Compound	Functional	Remark	Energy of substitutional Mn relative to the lowest-energy Mn configuration there [eV]	Energy of the Mn–vacancy complex on Ru sites above the most stable Mn configuration there [eV]	Interstitial or interstitialcy Mn defect energy, with the most stable Mn state there as zero [eV]
Mn diffusion along the symmetric tilt grain boundary of hcp Ru with boundary plane (10-12) and tilt axis [1-210]	GGA-PBEsol	the same calculation in r2SCAN missed its lab check	0.00	1.69	3.15